monoclinic ordered Si₀.₅Ge₀.₅ (Cm, #8) / HSE (remark: doubtful: the step to a band edge, which was taken from another method's bands, may not hold here) / computed E_g (direct): 0.911 eV
tetragonal Tb1 Te2 (P4/nmm, #129), (001) biaxial strain, ε = +1.5% / GGA-PBEsol / density of states within about 0.2 eV of the Fermi energy: 2.726 states/eV per atom / spin polarization near E_F: -93.43 % / highest spin magnetic moment among all atomic sites: 5.664 μ_B / mean in-plane stress σ_∥ (positive = tensile): 1.926 GPa